Computed values

rev-vdW-DF2 run on Nb2PdSi2 (1 0 1) (P4/mbm), 12.7 Å film finished: work function Φ = 4.16 eV
r2SCAN+rVV10 run on ordered Ga0.4Al0.6P0.2As0.8 (R3m) (remark: doubtful) finished: m_e* = 0.16 m0
rev-vdW-DF2 run on CZn (P63/mmc), Zn-site Ga, 6.25% Ga finished: density of states within about 0.4 eV of the Fermi energy = 0.146 states/eV per atom
r²SCAN run on Al6Ta (1 0 1) (I4/mmm), 8.4 Å film finished: work function Φ = 3.99 eV
HSE run on TiMo2Ga2 (P4/mbm), (100) surface, 16.7 Å film finished: calculated E_g = 0.00 eV
r²SCAN run on macedonite (O3PbTi), Pb-site P, 1 in 8 finished: lattice parameter a = 3.876 Å, c lattice constant = 4.293 Å, average bond length at the dopant site (8 nearest neighbors) = 2.415 Å, change in cell volume per atom = -2.619 %
r²SCAN run on Y2Ga2Se (R-3m) finished: ΔH_f = -1.35 eV per atom
OFR2 run on AuPd2 (0 0 1) (C2/c), 6.9 Å film (remark: doubtful: it includes the strain energy of another functional's geometry) finished: surface energy per unit area = 1.33 J/m²
r2SCAN+D3(BJ)+SOC run on AgRh2Zn3 (Cmmm), neutral vacancy on the Zn sublattice (14-fold site), 24-atom cell finished: density of states within about 0.4 eV of the Fermi energy = 0.320 states/eV per atom
HSE run on MgSc4Y5 (1 0 1) (P4/mmm), 10.2 Å film (remark: doubtful: it includes the strain energy of another functional's geometry) finished: surface energy per unit area = 1.04 J/m²
r2SCAN+SOC run on Cr3Ge (Pm-3n) finished: density of states within about 0.4 eV of the Fermi energy = 0.717 states/eV per atom
r²SCAN run on CFe2 (0 1 0) (Pbcm), 4.9 Å film finished: surface energy per unit area = 2.80 J/m²